bare Cu(111) surface, surface Cu atom (bonded to 9 Cu, and to Cl of the adsorbate; 0.1 Å above the adsorbate-free surface's top heavy atom; one of 4 alike) beside reacted MoOCl4 (split into Cl3MoO (on Cu) and Cl (on Cu)), adsorbate coverage of 1.14 per nm²
functional: r²SCAN on r²SCAN+rVV10 geometries
remark: other products may be lower
atoms-in-molecules (AIM) charge on Cu in the ground state: 0.11 e
Bader atomic charge q(Cu) in the core-hole final state, hole charge counted: 0.61 e
spread of the Cu 2p3/2 initial-state shifts across like atoms (highest minus lowest): 0.18 eV